Calculated properties

According to PET-OMat-S (machine-learned potential), tetragonal KOS2V2 in P4/mmm (-0.8% biaxial strain in the (001) plane) has a cell volume per atom of 18.9 A^3/atom.